Computed values

With r²SCAN, we obtain for CaMg5P4 in P-3m1 a mh* (harmonic average over directions) of 0.362 m₀, a VRH shear modulus G of 36.61 GPa, a Young's modulus E in the Hill approximation of 92.30 GPa, a single-crystal elastic constant C11 of 123.7 GPa and a single-crystal elastic constant C12 of 52.06 GPa.

With PBEsol, we obtain for ScTaO4 in Cmc21 (remark: doubtful) a mh* (harmonic average over directions) of 1.463 m₀.

With HISS, we obtain for Ba2PbSrO4 in Cmmm (remark: doubtful) a mh* (harmonic average over directions) of 0.808 m₀.

Calculations on LiGaGeSeS3 in P1 with r²SCAN+D3(BJ)-ATM (remark: doubtful) yield a mh* (harmonic average over directions) of 0.712 m₀.